Computed values

[HISS] V_O–N complex near the a-Al2O3/a-InGaZnO4 interface, d_int = 0.4 Å (in a-Al2O3, from interface #2) (remark: one site in one model; not checked against measurements): Eb(N) at constant q = 0 (vs. free N atom, Eb > 0 means bound) = 4.59 eV
[HISS] V_O–N complex near the a-SiO2/a-InGaZnO4 interface, d_int = 3.3 Å (in a-InGaZnO4, from interface #1) (remark: one site in one model; includes a wider rearrangement of the stack; a lower structure may be missing; the passivant doesn't stay bonded at the defect; an unsure charge correction; its depth differs with its charge; not checked against measurements): binding energy Eb referenced to an isolated N atom, positive for a bound state, for the Fermi level at the valence band maximum of amorphous InGaZnO4 = 7.45 eV, Eb(N) at EF = midgap of a-InGaZnO4 (vs. free N atom, Eb > 0 means bound) = 3.90 eV